Calculated properties

| crystal | system | theory | remark | result |
|---|---|---|---|---|
| antipolar Pbca phase of ZrO2 with 6.25% Ce substitution on the cation sublattice | epitaxially strained to the (111) plane of the polar phase at 0% biaxial strain, in its own lowest-energy orientation, single Zr30Ce2O64 SQS | GGA-PBEsol | not checked against measurements | calculated E_gap (counting any defect levels) 2.2 eV |
| bare Mo(110) | reaction MoO2Cl2 → MoO2Cl* + Cl* at a full inhibitor layer of 3-hexyne (bound by hexyne → C6H9* + ½ H2; 3.3 per nm²), less one molecule per cell,, 1.54 nm² cell | r2SCAN+rVV10 | not checked against measurements; an unconfirmed saddle | E_TS relative to the separated reactants -4.26 eV; activation barrier relative to the adsorbed state 0.44 eV |
| Pca21-phase HfO2 with Ce on 12.5% of cation sites, the Ce dopants taking adjacent cation planes normal to the polar phase's c axis in succession | no applied stress or strain, modeled with a Hf28Ce4O64 cell | r2SCAN+rVV10 | - | average volume per cation 34.13 Å3; mean polar shift of the anions from ideal fluorite positions 0.267 Å |
| amine-functionalized monoclinic HfO2(001) bearing 3.8 bridging NH2 and 3.8 bridging OH groups per square nanometer | C atom (in C2H3O2; bonded to 3 H and C) of reacted acetic acid (split into C2H3O2 (on Hf) and H (on N)), surface coverage 0.95 nm⁻² | HSE06 ΔSCF on r2SCAN+rVV10 geometries | not checked against measurements; the surface is metastable, as it has a lower form; other products may be lower | C 1s XPS chemical shift referenced to the C atom bonded to C and 3 H in the free AcOH molecule -1.87 eV |
| Ge(111) surface with each topmost Ge atom bonded to one F atom | etch step (*Ge)3GeF + HF(g) → (*Ge)2GeF2 + *GeH (HF breaking the Ge-Ge back bond), 1.25 nm² supercell | r2SCAN+rVV10 | - | Ge-F distance at the transition state (a bond that the reaction forms) 1.88 Å; Ge-H distance at the transition state (a bond that the reaction forms) 1.77 Å; scissile F–H bond length in the transition structure 1.20 Å; TS bond distance of the Ge–Ge bond cleaved in the reaction 3.08 Å; transition-state imaginary frequency ν‡ (lower limit) 768 cm-1 |
| a-InGaZnO4 | O atom (bonded to 2 In and 1 Zn; to 2 In and 2 Zn without the defect; 2.70 Å from the defect) at an O vacancy holding one H (charge -1; as H on metal; the missing O was bonded to 1 In, 1 Ga and 2 Zn; nearest metals Zn at 1.9 Å, Zn at 2.1 Å, In at 2.7 Å, Ga at 2.7 Å and Zn at 3.1 Å) | r²SCAN | such values missed their lab check; a learned potential made the glass; metals trap two of the electrons, and in HSE06 such forms are almost never as stable as charge +1 | electric quadrupole coupling constant C_Q of the O-17 nucleus 4.28 MHz; electric field gradient asymmetry parameter 0.04 |
| PSG with a 1:8 P:Si atomic ratio (modeled as Si32P4O74) | reaction P-O + H2 → P-H + H-O of one molecule with one P-O bond, local geometry of one site picked for a low-energy final state: 1.58 Å bond from the attacked P (4 O ligands) to the leaving O (bound to 1 P and 1 Si, 147° apart) | r2SCAN+rVV10 | not checked against measurements; the glass is a bond-switching model | energy of the molecular precursor state relative to the gas-phase molecule plus the empty glass -0.04 eV |
| a-Si3N4 with an areal density of 4.3 per nm² for NH2 and 4.3 per nm² for NH | reaction N-H* + Hf(NEtMe)4 → N-Hf(NEtMe)3* + HNEtMe (Hf(NEtMe)4 = tetrakis(ethylmethylamido)hafnium) at a full inhibitor layer of acetylacetone (enol) (bound by Hacac + NH2* → C5H7O2* + NH3; 3.4 per nm²), less one molecule per cell,, surface cell area 1.16 nm², p = 10 Pa | transition-state theory on rev-vdW-DF2//r2SCAN+rVV10 | not checked against measurements; crowded by its periodic images; from a constrained structure, not a true saddle; its edge-sharing tetrahedra may be unusually reactive; one patch of a glass that a learned potential made; the slab has a lower form; with estimated vibrations | lg(r_net / s⁻¹) per site, competing pathways excluded, T = 150 °C -27.3; lg(r_net / s⁻¹) per site, competing pathways excluded, T = 250 °C -22.9; lg(r_net / s⁻¹) per site, competing pathways excluded, T = 350 °C -20.0 |
| Al(CF3) → Al + CF3 (gas phase) | - | ωB97M-V//ωB97X-D3(BJ) | not checked against measurements | 0 K bond dissociation energy 3.21 eV |
| Cl(ads) on amorphous SiO2, OH coverage 4.1 groups/nm² | coverage of 0.69 nm⁻² | r2SCAN+rVV10 | one small patch, and a learned potential made the glass; the surface is metastable, as it has a lower form | Bader net charge on the adsorbed molecule or its fragments -0.18 e; adsorption-induced vacuum level shift 0.09 eV; absolute Hirshfeld spin moment of the adsorbate 0.72 μB |
| clean (10-10)-oriented AlN surface | N atom (bonded to 2 C and Si) of intact adsorbed SiH(NMe2)3, surface coverage 1.08 nm⁻² | HSE06 ΔSCF on r2SCAN+rVV10 geometries | not checked against measurements; at best metastable, as a reacted form is lower | N 1s core-level shift relative to N bonded to 2 C and Si in gas-phase SiH(NMe2)3 1.40 eV |
| gas-phase reaction Al(N(CH3)2)Br2 → AlBr2 + N(CH3)2 | - | optB88-vdW//PBE0-D3(BJ) | not checked against measurements | enthalpy of reaction at 298 K 354.5 kJ/mol |